DFT results

sulvanite-type copper tantalum selenide (space group No. 215), neutral vacancy on the Se sublattice, 32-atom cell, from the pure elements by PBE -> ΔEf 3.6 eV